First-principles data

Compound, Symmetry, System, Functional, Remark, Result
InGaZnO4 quenched into the amorphous state at 3 K ps⁻¹, -, "O vacancy (charge +1; the missing O was bonded to 2 In, 1 Ga and 1 Zn; nearest metals Zn at 1.8 Å, In at 2.0 Å, Ga at 2.1 Å, In at 3.1 Å and Ga at 3.6 Å)", HSE06 on r2SCAN geometries, not checked against measurements; a learned potential made the glass; it may ionize in a larger cell; this form is never the stable one in HSE06, "In, Ga and H hyperfine-induced ESR width (SD of the full spectrum about its centre) 276.6 mT; square root of the second central moment of the full EPR spectrum due to In, Ga and H hyperfine interactions without the nucleus contributing most 13.2 mT; fractional spin participation ratio in a supercell of approximately 170 atoms 0.047"
cubic diamond (C), -, "O_{C}-Al_{C} complex, lowest-energy structure taken separately for each charge", HSE06, -, "thermodynamic transition level ε(+1/0) relative to the valence band maximum at a hydrostatic volumetric strain of -1.5% 1.103 eV; thermodynamic transition level ε(+1/0) relative to the valence band maximum at a hydrostatic volumetric strain of +1.5% 1.009 eV; (+1/0) transition level above the valence band maximum under -2% biaxial (001) in-plane strain, for the lowest-energy orientation 0.754 eV; (+1/0) transition level above the valence band maximum under +2% biaxial (001) in-plane strain, for the lowest-energy orientation 0.578 eV; ε(+1/0) − E_VBM for the lowest-energy orientation under [110] uniaxial stress at -1% strain 0.994 eV; ε(+1/0) − E_VBM for the lowest-energy orientation under [110] uniaxial stress at +1% strain 0.877 eV"
amorphous phase of In-Ga-Zn-O with 1:1:4 cation stoichiometry, -, "O atom (bonded to 2 In and 2 Zn; to 3 In and 1 Zn without the defect; 3.48 Å from the defect) at an O vacancy (charge 0; the missing O was bonded to 1 In, 1 Ga and 1 Zn; nearest metals In at 1.1 Å, Zn at 1.8 Å, Ga at 2.9 Å, Zn at 3.1 Å and Zn at 3.3 Å)", r²SCAN, not checked against measurements; a learned potential made the glass; with the core hole its sign may differ, "O 1s binding energy shift without final-state effects, relative to the O average in the defect-free film 0.18 eV; O 1s binding energy shift in the initial-state approximation, relative to the same atom without the defect -0.16 eV"
the aqueous oxidation of the Ge-Si bond of Ge(OH)3-SiH3 (a cluster model of SiGe) by HO2⁻, -, "3 further explicit waters, etchant at 1 mol/L, multistep oxidation", ωB97M-V/C-PCM//B3LYP-D4, this method missed its lab check, "Gibbs energy of the third intermediate relative to the separated reactants (with the bond broken and nothing in its place, 25 °C) -61.1 kJ/mol; ΔG‡ of TS4 measured from the separated reactants at 25 °C (Si–O scission and H transfer) -51.7 kJ/mol; Gibbs energy of the fourth intermediate relative to the separated reactants (with the bond broken and nothing in its place, 25 °C) -94.2 kJ/mol; Gibbs energy of the fifth transition state relative to the separated reactants (Ge-O forms, O-O breaks and 2 H transfers, 25 °C) -9.3 kJ/mol; ΔG(separated reactants → product complex) at 25 °C -460.7 kJ/mol"
amorphous In-Ga mixed oxide with a molar In-to-Ga ratio of 1:1, -, "Ga atom (bonded to 5 O; 2.95 Å from the defect) at an O vacancy holding two H (charge 0; as two H on metals; the missing O was bonded to 1 In and 2 Ga; nearest metals Ga at 1.9 Å, Ga at 2.0 Å, In at 2.2 Å, In at 3.2 Å and Ga at 3.2 Å)", r²SCAN, such values missed their lab check; a learned potential made the glass, ⁷¹Ga quadrupole coupling constant (C_Q) -11.4 MHz; asymmetry parameter of the nuclear quadrupole interaction 0.77
monoclinic (P21/c) HfO2, -, "clamped to the polar phase's (101) plane at -1% biaxial strain, in its own lowest orientation", r2SCAN+rVV10, the monoclinic phase is strongly distorted, density 9.988 g/cc; effective IR-active phonon frequency 189 cm⁻¹
MoOCl4* dissociation to MoOCl3* + Cl* on B/Mo(110) with 23.2 B atoms/nm², -, cell cross-section 1.12 nm^2, r2SCAN+rVV10//rev-vdW-DF2, the same calculation in rev-vdW-DF2 missed its lab check on clean surfaces' barriers, reverse activation energy relative to the separately adsorbed products 2.20 eV; apparent activation energy relative to the gas-phase reactant -2.12 eV
single Ti atom on freestanding monolayer 1H-MoS2 with an O_S substitutional defect in the upper face, -, "adsorbed from above, 81-atom sheet supercell", HSE06+rVV10 on r2SCAN+rVV10 geometries, -, "absolute HOMO level on the vacuum scale, atom side -4.67 eV; lowest unoccupied eigenvalue aligned to the electrostatic vacuum potential on the atom's side -3.92 eV"
H-terminated 4H-SiC(000-1), -, "reaction SiHCl(g) + H* → SiH2Cl* (insertion in a surface bond) at a surface C atom, periodic surface cell, 0.98 nm²", r2SCAN+rVV10, not checked against measurements, "transition-state energy relative to the adsorbed state 0.89 eV; energy of the transition state above the separated reactants 0.48 eV; activation energy of the reverse reaction 3.14 eV; overall activation energy, largest rise from any state to a later one 0.89 eV"
NiHg4, "Im-3m, #229", r²SCAN geometry, LAK + Boltzmann transport with a constant mean free path, the same calculation in r2SCAN missed its lab check, ordinary Hall coefficient R0 in the weak-field limit at 295 K (negative for electron-like carriers) 7.54 ×10⁻¹⁰ m³/C
zinc-blende GaAs, F-43m, "Ga on As's site, charge +1, spin 3/2, about Td symmetry, nucleus: Ga with 4 As at 2.45 to 2.46 Å, 4.72 Å from the atom with the most spin, mean of 12 alike", PBEsol on HSE06 geometries, the ground state is unsure; the isotropic part lacks core polarization, A_iso(⁶⁹Ga) -3.12 MHz; dipolar hyperfine coupling T(⁶⁹Ga) (A∥ = A_iso + 2T) -0.11 MHz
gas-phase cleavage of the parent ion RhCl2(NH2)⁺ into the fragment ion RhCl(NH2)⁺ and atomic Cl, -, -, ωB97M-V//ωB97X-D3(BJ), not checked against measurements, energy change on dissociation at 0 K 2.17 eV
clean cubic TaN(100) in a distorted geometry, -, "C atom (bonded to 3 H and C) of intact adsorbed acetic acid, at a coverage of 0.65/nm²", r2SCAN+rVV10, "the thin slab distorts; the surface is metastable, as it has a lower form; at best metastable, as a reacted form is lower", carbon–hydrogen bond length 1.09 Å; bond length d(C-C) 1.50 Å; vertical offset Δz from the highest non-H atom of the pre-adsorption surface 2.8 Å
clean ruthenium (0001) surface, -, "bis(cyclopentadienyl)ruthenium adsorbed on a full inhibitor layer of 3-hexyne (bound by hexyne → C6H9* + ½ H2; 3.2 per nm²), less one molecule per cell,, simulation cell cross-section 1.57 nm²", transition-state theory on r2SCAN+rVV10, not checked against measurements; with estimated vibrations, activation energy of non-dissociative desorption at 250 °C (Arrhenius) 0.48 eV; log10 of the prefactor of molecular desorption in s⁻¹ at 250 °C 16.3; log10 of the rate coefficient for molecular desorption in s⁻¹ at 150 °C 10.6; log10 of the rate coefficient for molecular desorption in s⁻¹ at 250 °C 11.7; log10 of the rate coefficient for molecular desorption in s⁻¹ at 350 °C 12.4
C2/m β-Ga2O3 as a free-standing (001) film of 6 cation layers, -, "hkl for a 12.2 × 3.0 × 5.8 Å cell, 2×1 in-plane cell, +2 H2O per face per 37 Å²", r2SCAN+rVV10, not checked against measurements; sensitive to the arrangement of H; the k-mesh can miss a band edge, "χ (bulk CBM, two-surface average) 4.08 eV"
amorphous phase of In-Ga-Zn-O with 3:1:1 cation stoichiometry, -, "O atom (of a hydroxyl; neighbours In at 2.28 Å (which has 6 O), In at 2.30 Å (6 O), In at 2.31 Å (6 O); H at 0.977 Å; 0.98 Å from the defect) at interstitial H (charge +1; as a hydroxyl; nearest metals In at 2.6 Å, Zn at 2.7 Å, In at 2.7 Å, Ga at 2.7 Å and In at 2.8 Å), spectrum broadened by 1 eV, photon energies calibrated using the experimental ZnO peak", r2SCAN with half a core hole, such values missed their lab check; a learned potential made the glass, O K-edge absorption threshold (taken at a cross-section of 0.25 Mb) 533.44 eV; center of mass of the O K-edge XAS spectrum between 528 and 548 eV 539.69 eV; 1st peak energy in O K-XANES (of 2 peaks) 535.9 eV; O K-edge absorption peak energy (2nd of 2 peaks) 539.1 eV
MoSi2, "I4/mmm, #139", "vacancy-mediated gold diffusion, substituting for Si, as a complex with a vacant Si site", PBEsol on r2SCAN geometries, not checked against measurements; may not be converged with the cell's size, solute–vacancy binding energy (positive = attractive) -0.17 eV
gas-phase electron-impact dissociative ionization CF3CF2CH3 + e⁻ → F⁺ + CH3CFCF3 + 2e⁻, -, "parent molecule: 1,1,1,2,2-pentafluoropropane", ωB97M-V//ωB97X-D3(BJ), -, 0 K thermochemical threshold energy 22.53 eV
removal of CO from gaseous Fe(C4H6)(CO)3 to leave Fe(C4H6)(CO)2, -, ligand: butadiene, r2SCAN-D4//ωB97X-D3(BJ), not checked against measurements; the double hybrid and the other functionals disagree; a ground state's spin is unsure, bond cleavage energy at 0 K 2.21 eV
one iron atom on an unsupported 1H-MoSe2 monolayer with a pair of selenium vacancies stacked directly above one another in the two faces, -, "adsorbed state, 79-atom supercell of the sheet", r2SCAN+rVV10, -, "absolute HOMO level on the vacuum scale, atom side -4.84 eV; lowest unoccupied eigenvalue aligned to the electrostatic vacuum potential on the atom's side -4.29 eV"
amorphous SiO2 with 4.1×10¹⁴ OH/cm², -, "reaction Mo(PhEt)2 → Mo(PhEt)* + PhEt (Mo(PhEt)2 = bis(ethylbenzene)molybdenum), simulation cell cross-section 1.45 nm²", r2SCAN+rVV10, not checked against measurements; one patch of a glass that a learned potential made; the slab has a lower form, ΔE_rxn (separated reactants → separated products) 1.58 eV
wurtzite AlN alloyed with B at 12.5% of the cation sites, -, "0 GPa, Al42B6N48 quasirandom supercell, single configuration", HSE06, the same calculation in r2SCAN+rVV10 missed its lab check, piezoelectric coupling coefficient kt^2 5.0 %
clean tungsten (110) surface, -, "reaction HfCp(NMe2)3 → C11H22HfN3* + H* (by C-H scission; HfCp(NMe2)3 = (cyclopentadienyl)tris(dimethylamido)hafnium) at a full inhibitor layer of N,N-dimethylaniline (bound by PhNMe2 → C8H10N* + ½ H2; 2.0 per nm²), simulation cell cross-section 1.48 nm²", optB88-vdW//r2SCAN+rVV10, "not checked against measurements; a product has no bond to the surface, and might desorb", energy change of reaction from isolated reactants to adsorbed products -0.10 eV
amorphous In-Zn oxide (In:Zn = 1:3), -, "Zn atom (neighbours O at 2.06, 2.06, 2.07, 2.11 and 2.12 Å; H at 2.13 Å; nearest metal Zn at 2.77 Å; 2.13 Å from the defect) at interstitial H (charge 0; as H on metal; nearest metals Zn at 1.7 Å, Zn at 2.1 Å, Zn at 2.8 Å, Zn at 3.0 Å and Zn at 3.1 Å)", LAK on r2SCAN geometries, a learned potential made the glass; the structure isn't a minimum in HSE06; this form is never the stable one in HSE06, s-channel spin population in the atom's projector augmented-wave sphere -0.004 electrons; atomic p spin population (PAW sphere) -0.003 electrons; d contribution to the atomic spin moment inside the PAW sphere 0.014 electrons